Be4 Cd1 S1 Se4 [I4̄m2] by DFT (r2SCAN) => frequency of the lowest Γ-point optical mode (negative values denote imaginary frequencies) 49.89 cm^-1, relative permittivity ε_r (electronic contribution, averaged over directions) 5.737, static refractive index n(0) averaged over directions 2.395, birefringence Δn (n_e − n_o) 0.051
Cu4 Ti3 [I4/mmm], +1% strain applied along the [001] axis by EAM (force field) (remark: doubtful: it relaxed to a cell whose proportions differ from the given one's by over 8%) => frequency of the lowest Γ-point optical mode (negative values denote imaginary frequencies) 97.51 cm^-1
Ge4 Hf3 Sb4 Zr1 [I4mm], at 2 GPa by DFT (r2SCAN) => frequency of the lowest Γ-point optical mode (negative values denote imaginary frequencies) 90.42 cm^-1
Hg1 S1 Se1 Zn1 [Cc], under uniaxial strain of +2.4% in the [010] direction, other dimensions fixed by MACE-MPA-0 (machine-learned potential) => frequency of the lowest Γ-point optical mode (negative values denote imaginary frequencies) 33.63 cm^-1
Cd3 Te5 Zn2 [Imm2] by PET-OMat-S+D3(BJ) (machine-learned potential) => frequency of the lowest Γ-point optical mode (negative values denote imaginary frequencies) 26.19 cm^-1, Tr(κ_L)/3 at room temperature 3.278 W/m-K, average lattice thermal conductivity of the isotopically pure crystal at room temperature 3.322 W/m-K
LiTlI2 [Cmcm] by DFT (LDA) => frequency of the lowest Γ-point optical mode (negative values denote imaginary frequencies) -32.91 cm^-1
Ca1 Ga1 In1 La1 [F4̄3m] by DFT-PBEsol => frequency of the lowest Γ-point optical mode (negative values denote imaginary frequencies) 96.16 cm^-1, EPC constant λ 0.785, 300 K electron mean free path 3.184 nm
Zr3PtNi2Zn3 [P-62m] by DFT (r2SCAN) => frequency of the lowest Γ-point optical mode (negative values denote imaginary frequencies) 101.0 cm^-1